DFT results

1. IO2F (Cc), ε_biax = +2% in the (010) plane: PBEsol+D3(BJ) (remark: doubtful: this method may have relaxed the cell to another structure than the given one) calculated E_gap 1.92 eV
2. SnAuHf (F-43m): HISS+SOC DOS near EF (about ±0.2 eV) 0.501 states/eV per atom, average Fermi velocity 5.849 10⁵ m/s
3. CuAuRb2Se2 (C2/m), +2% uniaxial deformation along [100]: DD-r²SCANH calculated minimum direct energy gap 3.134 eV
4. ZnO2 (Pa-3), ε_biax = +2% in the (001) plane: AM05 lowest optical phonon frequency at Γ (imaginary shown as negative) 125.9 cm-1
5. Ru7Nb (Cmm2): HSE06 hybrid DFT calculated E_gap 0.00 eV
6. CaSr3S4 (Cmmm): DFT (PBEsol) lowest optical phonon frequency at Γ (imaginary shown as negative) 89.33 cm-1, average κL at room temperature 7.807 W/m-K, average lattice thermal conductivity of the isotopically pure crystal at room temperature 7.885 W/m-K
7. Nb3ZrC3 (R3m), pressure: 3 GPa: r2SCAN meta-GGA volumetric strain -1.318 %
8. RuTa5 (P4/mmm): r2SCAN meta-GGA DOS near EF (about ±0.2 eV) 0.693 states/eV per atom, free-carrier plasma energy averaged over all directions 6.061 eV, intraband plasma frequency ωp (E ∥ ab) 6.815 eV, intraband plasma frequency ωp (E ∥ c) 4.163 eV, mean ρ0 × λ over crystal directions 8.489 10⁻¹⁶ Ω m², (ρλ)_ab 6.576 10⁻¹⁶ Ω m²
9. CaHOF (Pmn2_1): DFT-LDA formation enthalpy -2.91 eV per atom
10. Si2GeSn (R-3m): DFT-LDA formation enthalpy 0.12 eV per atom
11. Cd2BaS3 (Immm): N12 calculated minimum direct energy gap 1.153 eV
12. VTaGe4 (C2/m), at 10 GPa: r²SCAN+SOC V/N 14.5 Å³ per atom
13. Ga3In3Sb5As (P3m1): DFT (PBEsol) V/N 30.5 Å³ per atom
14. Ca2MgS3 (P-3m1): DFT-LDA (remark: doubtful: it includes the strain energy of another functional's geometry) formation enthalpy -2.07 eV per atom
15. Hf2PbC (P63/mmc), +1.5% biaxial strain in the (0001) plane: DFT (PBEsol) (remark: without LO-TO splitting) highest-frequency Γ mode without LO–TO splitting 581 cm-1
16. AgHfPO5 (C2/c): MACE-MPA-0+D3(BJ) (machine-learned potential) lowest optical phonon frequency at Γ (imaginary shown as negative) 31.44 cm-1
17. Al3InP2Sb2 (Cm), ε_biax = +1% in the (001) plane: HSE06 hybrid DFT calculated minimum direct energy gap 1.731 eV, E_strain 1.884 meV/atom, ⟨σ∥⟩ (tension positive) 1.161 GPa
18. Cd3HgS2Se2 (Pmm2): HSE06 hybrid DFT calculated E_gap 1.22 eV
19. Pt2VNb (P4/mmm): PET-OMat-S (machine-learned potential) (remark: without LO-TO splitting) highest-frequency Γ mode without LO–TO splitting 244 cm-1
20. AlPd3 (I4/mmm): DFT (PBEsol) lowest optical phonon frequency at Γ (imaginary shown as negative) 134.5 cm-1
21. BiLiTe2 (R-3m): DFT-LDA (remark: without LO-TO splitting) highest-frequency Γ mode without LO–TO splitting 207 cm-1
22. RhAuF4 (Cmmm): optB88-vdW (remark: doubtful: it relaxed to a cell whose proportions differ from the given one's by over 8%; without LO-TO splitting) highest-frequency Γ mode without LO–TO splitting 492 cm-1
23. LuNa3I6 (R3): DFT (PBEsol) B0 15 GPa
24. Al4PtSi (P4/mmm): r2SCAN meta-GGA ρab (phonon-limited, 300 K) 18.96 μΩ-cm, ρph(300 K) along c 20.42 μΩ-cm, λ 0.393, 300 K electron mean free path 12.19 nm